Relaxed structures from a DFT study of interstitial O near the interface of orthorhombic Hf0.5Zr0.5O2(100) on amorphous SiO2

They can include metastable forms and reference structures, such as a clean host or a free molecule. Learned potentials proposed many of the starting structures, and made any amorphous part.

A periodic cell (Hf50O349Si74Zr50, charge -2), relaxed in HSE06:
523
Lattice="11.3553 11.343 0 -11.2586 11.343 0 0 0 25.8547" pbc="T T T"
O -1.583 8.017 0.043
O -2.601 17.206 0.006
O 2.897 5.977 0.14
O -0.052 10.238 0.079
O 6.55 12.565 0.062
O 2.948 17.341 0.14
O -1.556 19.28 0.096
O -0.023 21.471 0.055
O 4.968 7.606 0.242
O -6.339 7.653 0.233
O -4.022 8.853 0.239
O -4.497 12.377 0.204
O -1.811 2.209 0.339
O 0.387 6.813 0.304
O 7.269 8.792 0.325
O -1.928 13.214 0.29
O 0.432 18.102 0.329
O -8.844 10.886 0.39
O 2.5 10.931 0.389
O -6.365 15.442 0.402
O 4.978 15.539 0.378
Zr -2.206 4.155 0.917
Hf 1.083 4.986 0.947
Zr -8.918 13.127 0.973
Zr 2.498 13.163 0.97
Zr -2.135 15.448 0.981
Hf 1.184 16.315 0.996
Hf -7.737 9.275 1.062
Hf 3.635 9.318 1.091
Zr 6.934 10.83 1.053
Zr 0.029 8.581 1.244
Zr 4.649 5.803 1.296
Zr -4.463 10.658 1.317
Hf 10.245 11.813 1.259
Hf 6.026 14.172 1.286
Zr 4.697 17.196 1.323
Zr 0.045 19.881 1.283
Hf -3.066 7.415 1.409
Hf -0.771 11.937 1.446
Hf -5.366 14.095 1.379
Hf -3.032 18.709 1.464
O -2.494 10.753 1.764
O -7.05 12.938 1.782
O 4.309 13 1.806
O -0.397 3.873 1.919
O -4.718 6.254 1.893
O 1.914 8.497 1.903
O -0.329 15.034 1.862
O -4.664 17.459 1.858
O 1.942 19.764 1.896
O 8.694 10.496 2.038
O 0.886 1.079 2.439
O 2.007 3.383 2.442
O -6.021 10.069 2.398
O 5.462 10.088 2.381
O -3.584 14.632 2.449
O 1.008 12.416 2.464
O 2.071 14.72 2.467
O 7.734 14.738 2.47
O -2.436 5.679 2.611
O -1.4 7.959 2.577
O -2.364 16.899 2.62
O 3.18 16.907 2.616
O -1.334 19.214 2.635
O 3.19 5.581 2.652
O -7.138 7.876 2.677
O 4.192 7.917 2.667
O -0.252 10.236 2.711
O 6.606 12.399 2.668
O -0.249 21.534 2.7
O -4.804 12.336 2.769
O 0.717 6.248 2.936
O -3.83 8.759 2.941
O -1.566 1.585 3.022
O -8.32 10.732 3.035
O 3.087 10.734 3.021
O -5.986 15.363 3.006
O 5.324 15.475 2.992
O 0.743 17.485 2.955
O -1.454 12.961 3.115
O 7.527 8.386 3.158
Zr 0.216 2.796 3.538
Zr -4.237 5.13 3.649
Zr 2.449 7.338 3.614
Zr -6.709 11.833 3.601
Zr 4.74 11.853 3.559
Zr 0.312 14.176 3.627
Zr 2.468 18.656 3.631
Zr -2.017 9.709 3.728
Zr -4.214 16.452 3.661
Zr 9.239 9.644 3.795
Hf -10.109 10.892 3.944
Hf 3.405 4.068 4.013
Hf -0.993 6.295 4.012
Hf -5.655 8.588 3.964
Hf 5.679 8.597 3.955
Hf 1.313 10.874 3.973
Hf -3.313 13.146 4.026
Hf 8.01 13.164 4.006
Hf 3.495 15.402 3.994
Hf -0.96 17.622 4.048
O -0.962 4.244 4.535
O 5.797 6.496 4.491
O -5.461 6.556 4.504
O 1.284 8.803 4.514
O -3.187 11.105 4.545
O -7.748 13.328 4.471
O 3.59 13.309 4.464
O 1.297 20.121 4.509
O 8.111 11.115 4.598
O -0.898 15.565 4.552
O 0.489 1.269 5.027
O -6.232 10.342 5.024
O 5.086 10.354 5.032
O 0.585 12.607 5.025
O 2.755 5.813 5.118
O -1.723 8.096 5.057
O -3.959 14.891 5.069
O 7.356 14.913 5.074
O 2.834 17.141 5.11
O -1.66 19.382 5.137
O 1.675 3.538 5.229
O -2.826 5.833 5.238
O 1.75 14.878 5.244
O -2.79 17.144 5.245
O -7.36 8.082 5.272
O 3.963 8.079 5.272
O -0.572 10.374 5.277
O 6.237 12.651 5.307
O -0.539 21.7 5.293
O -5.045 12.632 5.365
O 0.194 6.536 5.727
O -4.324 8.828 5.667
O 6.976 8.832 5.722
O -8.832 11.091 5.704
O 2.488 11.078 5.724
O 9.24 13.377 5.748
O -6.582 15.591 5.718
O 4.749 15.605 5.717
O 0.274 17.86 5.728
O -2.07 13.366 5.758
Zr -2.185 4.086 6.283
Zr 4.582 6.333 6.269
Zr 0.092 8.628 6.263
Zr -4.443 10.884 6.286
Zr 6.862 10.903 6.283
Zr -8.959 13.131 6.264
Zr 2.388 13.128 6.266
Zr -2.146 15.411 6.305
Zr 4.635 17.686 6.274
Zr 0.139 19.958 6.276
Hf 1.367 5.126 6.646
Hf -3.174 7.43 6.586
Hf -7.66 9.688 6.601
Hf 3.676 9.675 6.606
Hf -0.874 11.972 6.601
Hf 10.412 11.97 6.605
Hf -3.129 18.764 6.609
Hf -5.404 14.22 6.662
Hf 5.922 14.229 6.65
Hf 1.432 16.462 6.656
O -4.874 6.254 7.125
O 1.933 8.576 7.141
O -4.832 17.578 7.125
O 1.983 19.914 7.146
O -0.358 3.995 7.186
O 8.679 10.846 7.213
O -2.621 10.856 7.187
O -7.131 13.094 7.192
O 4.198 13.098 7.198
O -0.303 15.332 7.185
O 0.82 1.138 7.591
O -1.408 7.971 7.643
O -5.904 10.246 7.647
O 0.885 12.485 7.59
O 3.145 5.663 7.692
O 5.414 10.241 7.669
O -3.633 14.78 7.728
O 7.683 14.788 7.727
O 3.203 17.01 7.692
O -1.353 19.302 7.677
O -2.526 5.703 7.847
O -0.262 10.224 7.825
O -0.217 21.56 7.834
O 1.989 3.398 7.943
O -7.029 7.991 7.873
O 4.279 7.987 7.877
O 2.05 14.74 7.95
O -2.478 17.032 7.858
O -4.739 12.51 8
O 6.58 12.512 7.976
O 0.765 6.284 8.34
O -3.78 8.595 8.323
O 0.819 17.617 8.348
O -1.53 1.77 8.426
O 7.534 8.563 8.356
O -8.236 10.834 8.371
O 3.082 10.839 8.372
O -1.477 13.114 8.426
O -6.011 15.313 8.427
O 5.303 15.319 8.421
Zr 0.181 2.891 8.941
Zr -4.358 5.231 8.904
Zr 2.505 7.438 8.868
Zr 9.234 9.74 8.888
Zr -2.072 9.75 8.875
Zr 0.235 14.233 8.943
Zr -4.316 16.571 8.911
Zr 2.556 18.781 8.874
Zr -6.521 11.992 8.952
Zr 4.8 11.989 8.955
Hf -10.084 10.831 9.141
Hf 1.233 10.834 9.136
Hf -1.088 6.433 9.172
Hf -1.037 17.772 9.185
Hf 3.425 4.051 9.34
Hf -5.598 8.72 9.278
Hf 5.71 8.717 9.289
Hf -3.322 13.282 9.348
Hf 7.988 13.284 9.346
Hf 3.485 15.39 9.344
O -5.592 6.628 9.691
O 5.71 6.622 9.695
O 1.228 8.782 9.658
O 1.274 20.122 9.664
O -0.979 4.372 9.832
O -0.928 15.708 9.837
O -2.988 11.294 9.984
O 8.319 11.295 9.996
O -7.712 13.325 10
O 3.602 13.322 10.003
O 0.653 1.225 10.1
O 0.706 12.568 10.099
O -1.695 8.172 10.229
O -6.127 10.483 10.239
O 2.739 5.84 10.256
O 5.18 10.483 10.251
O 2.795 17.18 10.257
O -1.644 19.51 10.253
O -2.884 5.99 10.398
O -0.579 10.393 10.357
O -3.948 15.063 10.416
O 7.362 15.065 10.414
O -2.835 17.328 10.407
O -0.532 21.733 10.366
O 1.612 3.556 10.63
O -7.406 8.217 10.554
O 3.902 8.216 10.558
O -5.051 12.813 10.642
O 6.258 12.814 10.633
O 1.669 14.896 10.636
O -4.278 8.978 10.944
O 0.018 6.574 11.01
O 7.028 8.977 10.959
O 0.074 17.913 11.016
O -2.136 2.233 11.142
O -9.025 10.86 11.122
O 2.282 10.859 11.119
O -2.091 13.574 11.145
O -6.591 15.666 11.051
O 4.725 15.666 11.052
Zr 4.464 6.419 11.444
Zr 0.136 8.684 11.436
Zr 4.518 17.764 11.441
Zr 0.182 20.024 11.445
Zr -2.255 4.297 11.485
Zr -9.079 12.909 11.506
Zr 2.233 12.906 11.508
Zr -2.206 15.636 11.491
Zr -4.563 10.983 11.679
Zr 6.747 10.983 11.682
Hf -1.278 11.769 11.653
Hf 10.023 11.769 11.66
Hf 1.235 5.279 11.845
Hf -3.066 7.58 11.822
Hf 1.291 16.619 11.848
Hf -3.018 18.918 11.835
Hf -5.348 14.407 12.102
Hf 5.962 14.407 12.104
O -4.911 6.403 12.153
O 6.392 6.399 12.158
O 1.818 8.267 12.298
Hf -7.952 9.516 12.306
Hf 3.356 9.518 12.307
O 1.869 19.605 12.301
O -0.441 4.009 12.52
O -0.388 15.353 12.519
O 0.269 1.5 12.598
O -2.85 11.146 12.597
O 8.456 11.151 12.609
O 0.32 12.844 12.595
O 3.002 5.84 12.828
O 3.061 17.179 12.83
O -1.414 8.211 12.877
O -0.339 10.355 12.934
O -1.362 19.545 12.89
O -0.296 21.694 12.942
O -2.52 5.829 12.981
O -7.798 12.363 12.973
O 3.507 12.35 12.977
O -2.474 17.166 12.993
O -6.145 10.42 13.079
O 5.165 10.413 13.084
O -5.18 12.634 13.141
O 6.124 12.631 13.136
O -6.679 7.762 13.18
O 4.623 7.758 13.185
O -3.805 15.174 13.232
O 7.504 15.179 13.23
O 1.89 3.295 13.271
O 1.941 14.63 13.283
Si 0.28 2.883 13.408
Si 0.329 14.225 13.407
O -4.007 8.312 13.526
O 7.298 8.303 13.538
Si -5.188 7.266 13.563
Si 6.113 7.26 13.569
O -6.728 14.784 13.572
O 4.579 14.773 13.572
O 0.798 5.869 13.768
Si -6.475 11.874 13.778
Si 4.833 11.867 13.78
O 0.858 17.206 13.772
Si -0.973 9.31 14.008
Si -0.922 20.645 14.018
Si -3.487 5.184 14.133
Si -3.446 16.52 14.14
O -8.589 9.876 14.181
O 2.713 9.877 14.182
Si 2.271 6.147 14.316
Si 2.331 17.483 14.318
Si 3.163 3.531 14.377
Si 3.216 14.864 14.387
O -4.809 6.051 14.61
O -4.77 17.386 14.614
O 0.298 8.757 14.82
O 0.355 20.096 14.824
O -0.268 2.685 14.866
O -0.234 14.028 14.86
O -2.103 9.638 15.119
O 9.207 9.619 15.133
O 2.891 4.911 15.165
O 2.515 7.461 15.199
Si 1.869 8.953 15.179
O 2.95 16.248 15.17
O 2.576 18.8 15.197
Si 1.927 20.291 15.178
O -6.51 12.029 15.407
O 4.803 12.018 15.41
O -2.604 5.019 15.473
O -8.402 13.72 15.477
O 2.916 13.714 15.493
O -2.573 16.35 15.487
O -10.89 11.66 16.002
O 0.394 11.657 15.987
Si -0.241 1.79 16.207
Si -0.214 13.129 16.197
O -1.811 7.393 16.45
Si -7.166 13.187 16.363
Si 4.156 13.176 16.373
O -6.207 14.502 16.53
O 5.121 14.486 16.523
O -1.749 18.715 16.461
Si -2.106 8.984 16.615
O -1.765 12.94 16.605
O 9.566 12.939 16.617
Si -2.041 20.307 16.628
Si -1.904 5.804 16.715
O 1.775 9.574 16.697
Si -1.866 17.13 16.728
O 1.838 20.909 16.696
O -0.508 5.054 17.056
O -0.471 16.377 17.061
Si 0.54 10.515 17.152
Si 0.604 21.849 17.156
O 0.54 2.674 17.312
O 0.571 14.001 17.308
O -3.785 14.412 17.344
O 7.549 14.423 17.33
O -3.534 9.212 17.403
O 7.797 9.169 17.43
O -0.866 9.709 17.388
O -0.8 21.04 17.388
Si 6.086 14.936 17.736
Si -5.244 14.938 17.75
O 3.747 12.748 17.889
O -7.595 12.753 17.871
Si -2.572 13.519 17.873
Si 8.754 13.528 17.878
Si -0.227 3.85 18.12
O -2.692 5.596 18.091
Si -0.196 15.172 18.122
O -5.185 16.517 18.128
O 6.127 16.52 18.089
O -2.651 16.919 18.108
O -10.448 11.33 18.518
O 0.841 11.36 18.505
O -1.57 3.13 18.705
O -3.159 12.29 18.719
O 8.151 12.301 18.716
O -1.54 14.454 18.706
Si 7.097 8.932 18.903
Si -4.26 8.958 18.864
Si -4.006 5.845 18.955
O -5.74 14.124 19.049
O 5.605 14.133 19.047
Si -3.949 17.162 18.998
O -4.042 7.416 19.215
O -5.87 9.107 19.174
O 5.488 9.085 19.204
O 0.656 4.368 19.339
O 7.312 7.39 19.287
Si -7.036 13.21 19.344
Si 4.319 13.211 19.358
O 0.673 15.681 19.352
O 1.326 6.913 19.693
O 1.321 18.231 19.701
O -3.528 9.962 19.897
O 7.826 9.961 19.909
O 0.616 9.38 20.026
Si 0.331 10.949 19.985
Si -2.799 11.392 20.007
Si 8.503 11.421 20.023
O 0.581 20.689 20.035
Si 0.362 22.271 19.989
O -1.23 11.197 20.122
O 10.079 11.263 20.132
O -6.564 11.905 20.142
O 4.799 11.914 20.164
O -3.887 5.129 20.38
Si 1.175 5.456 20.382
O -8.241 8.726 20.419
O 3.127 8.73 20.437
O -8.005 14.007 20.382
O 3.351 14.017 20.392
O -3.846 16.398 20.407
Si 1.163 16.778 20.398
Si 1.589 8.248 20.572
Si -6.634 8.819 20.603
Si 4.73 8.815 20.637
Si 1.578 19.571 20.576
O 2.638 5.093 20.923
O 2.609 16.414 20.966
O -10.239 11.703 21.163
O 1.04 11.765 21.164
O 5.072 15.798 21.189
O -6.105 7.482 21.342
O -3.251 12.192 21.307
O 8.009 12.218 21.3
O -6.199 15.636 21.28
O 5.244 7.466 21.374
Si 3.596 15.257 21.445
Si 3.531 3.88 21.457
Si 6.592 16.006 21.65
O 0.2 5.568 21.67
O -6.264 9.962 21.69
O 5.1 9.964 21.716
Si -6.58 11.532 21.723
Si 4.773 11.536 21.748
Si -4.686 15.931 21.703
O 0.175 16.896 21.677
O 1.072 7.986 22.084
O 7.212 14.624 22.125
O 1.077 19.3 22.094
O -3.997 14.584 22.241
O -7.992 11.798 22.392
O 3.324 11.769 22.362
O -5.504 12.411 22.542
Si -4.005 12.994 22.451
Si 7.3 13.061 22.46
Si -9.575 11.944 22.601
Si 1.757 11.988 22.585
O 5.814 12.42 22.594
O -4.799 5.799 22.805
Si 0.472 6.67 22.839
O -4.745 17.087 22.831
Si -5.835 7.043 22.885
Si 5.503 7.012 22.912
Si 0.482 17.983 22.853
O 3.273 3.637 23.037
O 3.425 14.993 23.037
O 1.328 2.07 23.173
O 1.449 13.466 23.167
O 4.148 18.03 23.634
O 4.119 6.682 23.654
O -0.881 6.83 23.692
O -5.135 8.238 23.746
O -10.037 10.839 23.695
O 1.266 10.91 23.699
O -0.855 18.113 23.737
O 1.648 6.265 23.844
O 6.238 8.171 23.784
O -3.178 12.735 23.816
O 8.201 12.966 23.76
O 1.679 17.572 23.835
Si 2.427 2.806 24.155
Si 2.56 14.184 24.154
Si 2.865 6.957 24.681
Si 2.893 18.283 24.66
O -8.016 13.047 24.98
O 3.357 13.064 24.974
O 2.723 8.478 25.189
O 2.747 19.809 25.155
Si -1.099 6.488 25.281
Si 5.924 8.624 25.288
Si -5.412 8.684 25.258
Si -10.161 11.007 25.288
Si 1.185 11.083 25.291
Si -3.32 13.228 25.324
Si -1.049 17.763 25.328
Si 8.123 13.059 25.369
O 1.797 3.543 25.506
O -0.612 4.857 25.524
O 1.939 14.915 25.516
O 5.248 10.061 25.599
O -0.556 16.125 25.573
O -6.078 10.104 25.651
O -3.813 14.724 25.678
O 7.555 14.669 25.723
O 0.548 1.111 25.776
O -2.666 5.958 25.8
O 8.639 11.481 25.766
O 0.661 12.545 25.799
